Computed values

| Compound | Space group | Case | Functional | Calculated band-gap energy [eV] |
|---|---|---|---|---|
| WMoSe2Te2 | P3m1 | -1.6% uniaxial strain along [1-100] | PBE+D3(BJ) | 0.43 |